{"compound": "gaseous AlMe2(NMe2)⁺", "system": "doublet, cation of: (dimethylamido)dimethylaluminium", "method": "ωB97X-D3(BJ)", "r(Al-C) (center to ligand) [Å]": 1.920, "aluminum–nitrogen distance [Å]": 1.968, "∠C–Al–C [deg]": 139, "C–Al–N valence angle [deg]": 111}
{"compound": "reactant complex of the gas-phase ligand exchange Ir(MeCp)(chd) + AlCl3 → Ir(chd)Cl + Al(MeCp)Cl2", "system": "singlet; chd: 1,3-cyclohexadiene", "method": "ωB97X-D3(BJ)", "r(Al–C) for the bond made in the reaction [Å]": 2.21, "MBO of the Al–C bond that forms in the reaction": 0.53}